First-principles data

At the BEEF-vdW level, Ba3HfZr2Sb6 (C2/m) shows a D(E) averaged from about 0.4 eV below to about 0.4 eV above E_F of 0.304 states/eV per atom.
At the DFT (PBEsol) level, URuGa5 (P4/mmm) (+0.8% uniaxial strain along [001]) shows a D(E) averaged from about 0.4 eV below to about 0.4 eV above E_F of 0.845 states/eV per atom, a maximum site-projected spin moment of 1.649 Bohr magnetons, a total energy per atom referenced to zero strain of 0.405 meV per atom and a σ_uniaxial (tensile > 0) of 0.880 GPa.
At the r2SCAN meta-GGA level, VTi2Si3C6 (P3m1) (pressure: 2 GPa) shows a D(E) averaged from about 0.4 eV below to about 0.4 eV above E_F of 0.273 states/eV per atom.
According to BEEF-vdW, LaLu5Ru4Ni2 (I4/mmm) has a D(E) averaged from about 0.4 eV below to about 0.4 eV above E_F of 0.533 states/eV per atom.
At the r2SCAN+D3(BJ) level, Sn4Ta4TeSe3 (I4mm) (-2% isotropic strain within the (001) plane) shows a D(E) averaged from about 0.4 eV below to about 0.4 eV above E_F of 0.473 states/eV per atom and an average of the two in-plane principal stresses (tension taken as positive) of -3.387 GPa.
At the r2SCAN+SOC level, Hg3SnPb2As3Sb3 (Cm) shows a D(E) averaged from about 0.4 eV below to about 0.4 eV above E_F of 0.153 states/eV per atom.
According to BEEF-vdW, Mn2FePtNi8 (Cm) (+1.6% isotropic strain within the (100) plane) has a D(E) averaged from about 0.4 eV below to about 0.4 eV above E_F of 0.828 states/eV per atom, a degree of spin polarisation around E_F of -20.16 % and a maximum site-projected spin moment of 3.386 Bohr magnetons.
At the r2SCAN meta-GGA level, MnFe8Co3Ni4 (P4mm) shows a D(E) averaged from about 0.4 eV below to about 0.4 eV above E_F of 0.734 states/eV per atom, a degree of spin polarisation around E_F of -50.19 % and a maximum site-projected spin moment of 2.914 Bohr magnetons.
At the DFT (PBEsol) level, Hf8NiCo3 (P4/mmm) (+1.5% isotropic strain within the (001) plane) shows a D(E) averaged from about 0.4 eV below to about 0.4 eV above E_F of 1.030 states/eV per atom, a degree of spin polarisation around E_F of -9.29 %, a maximum site-projected spin moment of 0.550 Bohr magnetons, a total energy per atom referenced to zero strain of 5.161 meV per atom and an average of the two in-plane principal stresses (tension taken as positive) of 3.303 GPa.
At the OFR2 level, Pd6AlBi (Amm2) shows a D(E) averaged from about 0.4 eV below to about 0.4 eV above E_F of 0.465 states/eV per atom.
At the WC level, MnPt3Ni12 (P4/mmm) shows a D(E) averaged from about 0.4 eV below to about 0.4 eV above E_F of 1.461 states/eV per atom, a degree of spin polarisation around E_F of -37.05 % and a maximum site-projected spin moment of 3.206 Bohr magnetons.
According to DFT (PBEsol), SrCu2O3 (Pmmn) ((010) in-plane biaxial strain of +1.6%, no out-of-plane cell relaxation) has a D(E) averaged from about 0.4 eV below to about 0.4 eV above E_F of 0.308 states/eV per atom, a total energy per atom referenced to zero strain of 3.956 meV per atom and an average of the two in-plane principal stresses (tension taken as positive) of 3.238 GPa.
According to DFT (PBEsol), Mn8V3CrIr4 (Pm-3m) (remark: doubtful) has a D(E) averaged from about 0.4 eV below to about 0.4 eV above E_F of 0.752 states/eV per atom, a degree of spin polarisation around E_F of 53.76 % and a maximum site-projected spin moment of 2.723 Bohr magnetons.
According to r2SCAN meta-GGA, Ga7N5P2 (R3m) has a D(E) averaged from about 0.4 eV below to about 0.4 eV above E_F of 0.050 states/eV per atom.
According to r2SCAN meta-GGA, Ni6CoSi7 (P4/mmm) has a D(E) averaged from about 0.4 eV below to about 0.4 eV above E_F of 0.342 states/eV per atom.
According to SCAN+rVV10, HfGa12 (Fm-3m) has a D(E) averaged from about 0.4 eV below to about 0.4 eV above E_F of 0.375 states/eV per atom.
According to r2SCAN meta-GGA, RuCo2IrRh2Al6 (Pmm2) has a D(E) averaged from about 0.4 eV below to about 0.4 eV above E_F of 0.256 states/eV per atom.
At the TM level, PtPd2Sn (P4/mmm) shows a D(E) averaged from about 0.4 eV below to about 0.4 eV above E_F of 0.374 states/eV per atom.
At the HSE06+D3(BJ) level, 1T-tantalum disulfide shows a D(E) averaged from about 0.4 eV below to about 0.4 eV above E_F of 0.372 states/eV per atom and a relative energy vs. the Fmm2 polymorph of 20.12 meV per atom.
According to DFT (PBEsol), Re3Fe7Ni2Pd2 (P4mm) (fixed Mn3Fe7Ni2Pd2 cell) has a D(E) averaged from about 0.4 eV below to about 0.4 eV above E_F of 1.069 states/eV per atom, a degree of spin polarisation around E_F of -20.71 % and a maximum site-projected spin moment of 2.686 Bohr magnetons.
According to SOGGA, Ni5AgCu4Sn2 (Cm) has a D(E) averaged from about 0.4 eV below to about 0.4 eV above E_F of 0.551 states/eV per atom.
At the r2SCAN meta-GGA level, Ni6InO8 (Fm-3m) shows a D(E) averaged from about 0.4 eV below to about 0.4 eV above E_F of 0.649 states/eV per atom, a degree of spin polarisation around E_F of -42.16 % and a maximum site-projected spin moment of 0.177 Bohr magnetons.
At the DFT-LDA level, Zr5PtFe4 (P4/mmm) (FM state) shows a D(E) averaged from about 0.4 eV below to about 0.4 eV above E_F of 0.846 states/eV per atom and a maximum site-projected spin moment of 0.000 Bohr magnetons.
At the optB88-vdW level, NbW3SSe7 (P3m1) (at 4.5 GPa) shows a D(E) averaged from about 0.4 eV below to about 0.4 eV above E_F of 0.223 states/eV per atom.